Relaxed structures from a DFT study of acetic acid adsorbed on GaN(10-10), with one OH on each top Ga and one H on each top N

They can include metastable forms and reference structures, such as a clean host or a free molecule. Learned potentials proposed many of the starting structures, and made any amorphous part.

A slab (C2Ga48H28N48O14), relaxed in r2SCAN+rVV10 with the first 66 atoms held:
140
Lattice="10.8451 0 0 -4.9375 9.0948 0 0 0 35" pbc="T T F"
H 3.904 1.335 5
H 6.695 2.85 5.001
H -1.358 4.366 5.001
H 1.434 5.881 5.001
H 4.227 7.397 5
H -3.826 8.913 5
O 1.875 0.175 5.474
O 4.667 1.692 5.474
O 7.458 3.207 5.474
O -0.595 4.723 5.474
O 2.197 6.238 5.474
O 4.99 7.754 5.474
H 8.355 1.286 6.27
H 0.302 2.801 6.27
H 3.094 4.317 6.27
H 5.886 5.833 6.27
H -2.167 7.349 6.27
H 0.626 8.865 6.27
Ga 1.416 0.73 7.147
Ga 4.208 2.245 7.147
Ga 7 3.761 7.147
Ga -1.053 5.277 7.147
Ga 1.739 6.793 7.147
Ga 4.531 8.308 7.147
N 8.535 0.926 7.213
N 0.482 2.442 7.213
N 3.275 3.957 7.213
N 6.067 5.473 7.213
N -1.986 6.989 7.213
N 0.806 8.505 7.213
Ga 6.812 0.773 8.089
N 3.098 0.956 8.089
Ga -1.241 2.288 8.089
N 5.89 2.471 8.09
Ga 1.551 3.804 8.089
N -2.163 3.987 8.09
Ga 4.343 5.32 8.089
N 0.629 5.503 8.089
Ga -3.71 6.836 8.089
N 3.421 7.019 8.089
Ga -0.918 8.352 8.089
N -4.632 8.535 8.089
Ga 0.002 0.001 9.917
N 7.124 0.199 9.915
Ga 2.794 1.516 9.917
N -0.929 1.715 9.915
Ga 5.586 3.032 9.918
N 1.863 3.231 9.915
Ga -2.467 4.548 9.918
N 4.656 4.747 9.915
Ga 0.325 6.064 9.917
N -3.397 6.262 9.915
Ga 3.117 7.58 9.917
N -0.605 7.778 9.915
Ga 5.424 0.001 10.837
N 1.702 0.199 10.839
Ga 8.216 1.518 10.838
N 4.494 1.715 10.839
Ga 0.163 3.033 10.837
N 7.285 3.231 10.84
Ga 2.955 4.549 10.837
N -0.767 4.746 10.839
Ga 5.747 6.064 10.838
N 2.025 6.262 10.839
Ga -2.306 7.58 10.837
N 4.817 7.778 10.839
Ga 1.395 0.757 12.672
N 8.526 0.959 12.669
Ga 4.189 2.276 12.668
N 0.463 2.47 12.669
Ga 6.983 3.793 12.673
N 3.259 3.987 12.662
Ga -1.074 5.306 12.672
N 6.058 5.508 12.674
Ga 1.72 6.823 12.668
N -2.006 7.017 12.672
Ga 4.515 8.338 12.672
N 0.791 8.535 12.664
Ga 6.822 0.76 13.578
N 3.098 0.956 13.588
Ga -1.232 2.275 13.6
N 5.891 2.471 13.588
Ga 1.558 3.79 13.58
N -2.164 3.99 13.605
Ga 4.349 5.308 13.579
N 0.627 5.502 13.588
Ga -3.699 6.823 13.61
N 3.419 7.02 13.587
Ga -0.91 8.338 13.58
N -4.631 8.535 13.599
Ga 10.836 0.007 15.428
N 7.128 0.202 15.402
Ga 2.785 1.534 15.411
N -0.928 1.712 15.436
Ga 5.577 3.049 15.411
N 1.863 3.229 15.402
Ga -2.475 4.564 15.433
N 4.655 4.74 15.394
Ga 0.319 6.077 15.411
Ga 3.107 7.596 15.413
N -0.602 7.777 15.402
N -3.389 6.267 15.463
N 1.72 0.176 16.288
N 4.512 1.683 16.286
N 7.297 3.205 16.295
Ga 2.974 4.515 16.341
N -0.746 4.718 16.301
N 2.043 6.227 16.281
N 4.821 7.741 16.276
Ga 0.507 9.072 16.328
Ga 8.222 1.489 16.359
Ga 0.189 3.002 16.36
Ga 5.738 6.031 16.366
Ga -2.279 7.573 16.371
H 1.512 0.517 17.232
H 4.308 2.026 17.231
H 7.091 3.541 17.241
H 1.85 6.57 17.227
H 4.682 8.055 17.242
H -0.92 5.047 17.255
O 8.333 0.815 18.046
O 0.489 2.378 18.047
O 3.175 3.822 18.014
O 5.85 5.241 18.006
O 0.745 8.36 17.995
O -1.767 7.122 18.088
H -0.86 7.46 18.24
H 1.271 2.815 18.418
H 3.941 4.239 18.436
H 9.097 1.146 18.532
H 1.459 8.802 18.476
H 6.099 5.915 18.652
O 6.1 7.989 18.812
H -2.486 7.868 19.241
C -4.189 8.555 19.752
O -2.902 8.445 19.98
H 0.052 1.364 20.279
C 0.024 0.356 20.704
H 9.83 0.046 20.788
H 0.509 0.379 21.677

A slab (C2Ga48H28N48O14), relaxed in r2SCAN+rVV10 with the first 66 atoms held:
140
Lattice="10.8451 0 0 -4.9375 9.0948 0 0 0 35" pbc="T T F"
H 3.904 1.335 5
H 6.695 2.85 5.001
H -1.358 4.366 5.001
H 1.434 5.881 5.001
H 4.227 7.397 5
H -3.826 8.913 5
O 1.875 0.175 5.474
O 4.667 1.692 5.474
O 7.458 3.207 5.474
O -0.595 4.723 5.474
O 2.197 6.238 5.474
O 4.99 7.754 5.474
H 8.355 1.286 6.27
H 0.302 2.801 6.27
H 3.094 4.317 6.27
H 5.886 5.833 6.27
H -2.167 7.349 6.27
H 0.626 8.865 6.27
Ga 1.416 0.73 7.147
Ga 4.208 2.245 7.147
Ga 7 3.761 7.147
Ga -1.053 5.277 7.147
Ga 1.739 6.793 7.147
Ga 4.531 8.308 7.147
N 8.535 0.926 7.213
N 0.482 2.442 7.213
N 3.275 3.957 7.213
N 6.067 5.473 7.213
N -1.986 6.989 7.213
N 0.806 8.505 7.213
Ga 6.812 0.773 8.089
N 3.098 0.956 8.089
Ga -1.241 2.288 8.089
N 5.89 2.471 8.09
Ga 1.551 3.804 8.089
N -2.163 3.987 8.09
Ga 4.343 5.32 8.089
N 0.629 5.503 8.089
Ga -3.71 6.836 8.089
N 3.421 7.019 8.089
Ga -0.918 8.352 8.089
N -4.632 8.535 8.089
Ga 0.002 0.001 9.917
N 7.124 0.199 9.915
Ga 2.794 1.516 9.917
N -0.929 1.715 9.915
Ga 5.586 3.032 9.918
N 1.863 3.231 9.915
Ga -2.467 4.548 9.918
N 4.656 4.747 9.915
Ga 0.325 6.064 9.917
N -3.397 6.262 9.915
Ga 3.117 7.58 9.917
N -0.605 7.778 9.915
Ga 5.424 0.001 10.837
N 1.702 0.199 10.839
Ga 8.216 1.518 10.838
N 4.494 1.715 10.839
Ga 0.163 3.033 10.837
N 7.285 3.231 10.84
Ga 2.955 4.549 10.837
N -0.767 4.746 10.839
Ga 5.747 6.064 10.838
N 2.025 6.262 10.839
Ga -2.306 7.58 10.837
N 4.817 7.778 10.839
Ga 1.395 0.757 12.672
N 8.526 0.959 12.669
Ga 4.189 2.276 12.668
N 0.463 2.47 12.669
Ga 6.983 3.793 12.673
N 3.259 3.987 12.662
Ga -1.074 5.305 12.672
N 6.058 5.508 12.674
Ga 1.72 6.823 12.668
N -2.006 7.017 12.672
Ga 4.515 8.338 12.672
N 0.791 8.535 12.664
Ga 6.822 0.76 13.578
N 3.099 0.956 13.588
Ga -1.232 2.274 13.599
N 5.891 2.471 13.588
Ga 1.558 3.79 13.58
N -2.164 3.99 13.605
Ga 4.349 5.308 13.579
N 0.627 5.502 13.589
Ga -3.699 6.823 13.61
N 3.419 7.02 13.587
Ga -0.91 8.338 13.58
N -4.631 8.534 13.598
Ga 10.836 0.006 15.428
N 7.128 0.201 15.402
Ga 2.785 1.534 15.411
N -0.928 1.711 15.435
Ga 5.577 3.049 15.411
N 1.863 3.228 15.402
Ga -2.475 4.564 15.433
N 4.655 4.739 15.394
Ga 0.318 6.077 15.411
Ga 3.107 7.595 15.413
N -0.601 7.776 15.402
N -3.389 6.267 15.462
N 1.72 0.176 16.288
N 4.512 1.683 16.286
N 7.297 3.204 16.295
Ga 2.974 4.514 16.341
N -0.746 4.717 16.301
N 2.043 6.226 16.282
N 4.822 7.741 16.275
Ga 0.507 9.072 16.328
Ga 8.222 1.488 16.359
Ga 0.189 3.001 16.36
Ga 5.738 6.031 16.366
Ga -2.279 7.572 16.371
H 1.511 0.515 17.233
H 4.308 2.027 17.23
H 7.091 3.541 17.241
H 1.85 6.57 17.227
H 4.683 8.056 17.242
H -0.92 5.047 17.255
O 8.337 0.816 18.046
O 0.487 2.376 18.047
O 3.177 3.822 18.014
O 5.851 5.24 18.006
O 0.746 8.361 17.996
O -1.769 7.12 18.088
H -0.862 7.457 18.241
H 1.268 2.812 18.421
H 3.943 4.239 18.435
H 9.102 1.149 18.528
H 1.46 8.802 18.476
H 6.102 5.913 18.651
O 6.103 7.985 18.806
H -2.486 7.866 19.244
C -4.192 8.545 19.752
O -2.905 8.439 19.984
H 0.053 1.35 20.305
C 0.012 0.334 20.709
H 9.815 0.028 20.771
H 0.483 0.335 21.689

A slab (C2Ga48H28N48O14), relaxed in r2SCAN+rVV10 with the first 66 atoms held:
140
Lattice="10.8451 0 0 -4.9375 9.0948 0 0 0 35" pbc="T T F"
H 3.904 1.335 5
H 6.695 2.85 5.001
H -1.358 4.366 5.001
H 1.434 5.881 5.001
H 4.227 7.397 5
H -3.826 8.913 5
O 1.875 0.175 5.474
O 4.667 1.692 5.474
O 7.458 3.207 5.474
O -0.595 4.723 5.474
O 2.197 6.238 5.474
O 4.99 7.754 5.474
H 8.355 1.286 6.27
H 0.302 2.801 6.27
H 3.094 4.317 6.27
H 5.886 5.833 6.27
H -2.167 7.349 6.27
H 0.626 8.865 6.27
Ga 1.416 0.73 7.147
Ga 4.208 2.245 7.147
Ga 7 3.761 7.147
Ga -1.053 5.277 7.147
Ga 1.739 6.793 7.147
Ga 4.531 8.308 7.147
N 8.535 0.926 7.213
N 0.482 2.442 7.213
N 3.275 3.957 7.213
N 6.067 5.473 7.213
N -1.986 6.989 7.213
N 0.806 8.505 7.213
Ga 6.812 0.773 8.089
N 3.098 0.956 8.089
Ga -1.241 2.288 8.089
N 5.89 2.471 8.09
Ga 1.551 3.804 8.089
N -2.163 3.987 8.09
Ga 4.343 5.32 8.089
N 0.629 5.503 8.089
Ga -3.71 6.836 8.089
N 3.421 7.019 8.089
Ga -0.918 8.352 8.089
N -4.632 8.535 8.089
Ga 0.002 0.001 9.917
N 7.124 0.199 9.915
Ga 2.794 1.516 9.917
N -0.929 1.715 9.915
Ga 5.586 3.032 9.918
N 1.863 3.231 9.915
Ga -2.467 4.548 9.918
N 4.656 4.747 9.915
Ga 0.325 6.064 9.917
N -3.397 6.262 9.915
Ga 3.117 7.58 9.917
N -0.605 7.778 9.915
Ga 5.424 0.001 10.837
N 1.702 0.199 10.839
Ga 8.216 1.518 10.838
N 4.494 1.715 10.839
Ga 0.163 3.033 10.837
N 7.285 3.231 10.84
Ga 2.955 4.549 10.837
N -0.767 4.746 10.839
Ga 5.747 6.064 10.838
N 2.025 6.262 10.839
Ga -2.306 7.58 10.837
N 4.817 7.778 10.839
Ga 1.397 0.759 12.672
N 8.52 0.957 12.67
Ga 4.191 2.276 12.672
N 0.467 2.47 12.666
Ga 6.979 3.79 12.675
N 3.262 3.988 12.666
Ga -1.074 5.306 12.669
N 6.053 5.504 12.672
Ga 1.722 6.822 12.669
N -2.005 7.018 12.669
Ga 4.513 8.339 12.67
N 0.795 8.537 12.666
Ga 6.82 0.761 13.594
N 3.1 0.957 13.59
Ga -1.234 2.277 13.587
N 5.888 2.473 13.602
Ga 1.562 3.787 13.584
N -2.166 3.99 13.596
Ga 4.351 5.306 13.59
N 0.629 5.499 13.583
Ga -3.703 6.822 13.595
N 3.423 7.021 13.591
Ga -0.908 8.341 13.576
N -4.633 8.534 13.593
Ga 10.833 0.02 15.417
N 7.125 0.203 15.425
Ga 2.794 1.528 15.421
N -0.927 1.718 15.412
Ga 5.575 3.043 15.434
N 1.871 3.225 15.409
Ga -2.475 4.561 15.423
N 4.658 4.743 15.417
Ga 0.32 6.078 15.402
N -3.398 6.261 15.438
Ga 3.107 7.599 15.415
N -0.6 7.775 15.395
N 1.712 0.165 16.273
N 4.515 1.679 16.308
Ga 0.185 3.003 16.348
N 7.304 3.203 16.302
N -0.747 4.718 16.285
N 2.041 6.233 16.267
Ga -2.279 7.566 16.333
N 4.83 7.753 16.297
Ga 8.236 1.49 16.363
Ga 2.965 4.524 16.352
Ga 5.747 6.038 16.36
Ga 0.495 9.061 16.355
H 1.566 0.511 17.225
H 7.105 3.544 17.247
H -0.926 5.049 17.237
H 1.838 6.579 17.211
H 4.622 8.111 17.236
H 4.28 1.962 17.267
O 8.516 0.833 18.037
O 0.424 2.374 18.039
O 5.896 5.308 18.028
O -1.899 6.99 18.046
O 0.722 8.221 17.966
O 3.114 3.917 18.054
H -1.027 7.375 18.269
H 1.211 2.786 18.426
H 9.258 1.284 18.463
H 3.888 4.3 18.488
H 6.433 5.812 18.647
H 1.213 8.743 18.61
O 3.187 0.823 18.877
H -2.705 7.844 19.122
C 2.359 0.546 19.728
O -3.154 8.444 19.806
H 2.312 2.482 20.609
H 0.8 1.541 20.78
C 1.889 1.496 20.784
H 2.198 1.127 21.764
